Simulation summary

| Crystal | System | Method | Remark | O effective coordination number | Average bond length of O [Å] |
|---|---|---|---|---|---|
| lithium and gallium co-doped ZnO, hexagonal BN-like polymorph with planarity enforced, 8.33% and 8.33% of cation sites respectively | relaxed lattice parameters and positions (zero stress), one Zn40Li4Ga4O48 SQS, no configurational averaging | r2SCAN+rVV10 | - | 4.3 | 2.007 |
| Ce-doped tetragonal Hf0.5Zr0.5O2 (P42/nmc) with 12.5% of the cation sites substituted | relaxed lattice parameters and positions (zero stress), one Hf14Zr14Ce4O64 SQS, no configurational averaging | r2SCAN+rVV10 | - | 3.4 | 2.169 |
| tetragonal (P42/nmc) HfO2 with Y on 6.25% of the cation sites and Nb on 6.25% of the cation sites | stress-free, one quasi-random Hf28Y2Nb2O64 cell | r2SCAN+rVV10 | - | 3.2 | 2.128 |
| wurtzite GaN co-doped with Be on 4.17% of cation sites and O on 4.17% of anion sites | relaxed lattice parameters and positions (zero stress), one Ga46Be2N46O2 SQS, no configurational averaging | r2SCAN+rVV10 | - | 3.7 | 1.987 |
| Ce-doped Pbcn Hf0.5Zr0.5O2 (6.25 cat.% Ce) | in-plane lattice fixed to the polar phase's (001) plane at 0% biaxial strain, most stable orientation of this phase, one Hf15Zr15Ce2O64 special quasirandom structure | r2SCAN+rVV10 | - | 2.9 | 2.106 |
| Ti-doped tetragonal Hf0.5Zr0.5O2 (P42/nmc) with 6.25% of the cation sites substituted | in-plane lattice fixed to the polar phase's (111) plane at -2% biaxial strain, most stable orientation of this phase, one Hf15Zr15Ti2O64 special quasirandom structure | r2SCAN+rVV10 | the tetragonal cell is distorted, and is tetragonal only on average | 3.2 | 2.113 |
| polar orthorhombic (Pca21) Hf0.5Zr0.5O2 with Gd on 6.25% of the cation sites and compensating vacancies on 1.56% of the O sites | (001) film at +2% biaxial strain, one quasi-random Hf15Zr15Gd2O63 cell | r2SCAN+rVV10 | - | 3.3 | 2.152 |
| orthorhombic Pca2_1 HfO2 with Gd and Ti on 6.25% and 3.12% of the cation sites and compensating V_O on 1.56% of the O sites | relaxed lattice parameters and positions (zero stress), one Hf29Gd2TiO63 SQS, no configurational averaging | r2SCAN+rVV10 | - | 3.4 | 2.129 |
| Hf0.5Zr0.5O2:La (Pca2₁, 6.25% cation-site substitution, 1.56% of O sites vacant for charge balance) | (111) film, equibiaxial strain +3%, one SQS realization, cell contents Hf15Zr15La2O63 | r2SCAN+rVV10 | - | 3.2 | 2.150 |
| polar Pca2₁ HfO2 with cation-site fractions of 6.25% Sc and 3.12% W | relaxed lattice parameters and positions (zero stress), one Hf29Sc2WO64 SQS, no configurational averaging | r2SCAN+rVV10 | - | 3.4 | 2.120 |
| polar Pca2₁ ZrO2 with cation-site fractions of 3.12% Ca and 6.25% Ta | relaxed lattice parameters and positions (zero stress), one Zr29Ta2CaO64 SQS, no configurational averaging | r2SCAN+rVV10 | - | 3.4 | 2.138 |
| tetragonal P42/nmc Hf0.5Zr0.5O2 with Mn substituting 3.12% of the cation sites and charge-compensating vacancies on 1.56% of the O sites | relaxed lattice parameters and positions (zero stress), one Zr16Hf15MnO63 SQS, no configurational averaging | r2SCAN+rVV10 | - | 3.3 | 2.145 |
| tetragonal P42/nmc Hf0.5Zr0.5O2 with Y substituting 6.25% of the cation sites and charge-compensating vacancies on 1.56% of the O sites | in-plane lattice fixed to the polar phase's (111) plane at -1% biaxial strain, most stable orientation of this phase, one Hf15Zr15Y2O63 special quasirandom structure | r2SCAN+rVV10 | the tetragonal cell is distorted, and is tetragonal only on average | 3.4 | 2.150 |
| antipolar orthorhombic (Pbca) Hf0.5Zr0.5O2 with Ca on 9.38% of the cation sites and compensating vacancies on 4.69% of the O sites | stress-free, one quasi-random Zr15Hf14Ca3O61 cell | r2SCAN+rVV10 | - | 3.4 | 2.141 |
| polar orthorhombic (Pca21) ZrO2 with Gd on 6.25% of the cation sites, Ge on 3.12% of the cation sites and compensating vacancies on 1.56% of the O sites | stress-free, one quasi-random Zr29Gd2GeO63 cell | r2SCAN+rVV10 | - | 3.2 | 2.126 |
| tetragonal (P42/nmc) Hf0.5Zr0.5O2 with Al on 6.25% of the cation sites and compensating vacancies on 1.56% of the O sites | clamped to the polar phase's (001) plane at 0% biaxial strain, in its own lowest orientation, one quasi-random Hf15Zr15Al2O63 cell | r2SCAN+rVV10 | the tetragonal cell is distorted, and is tetragonal only on average | 3.1 | 2.104 |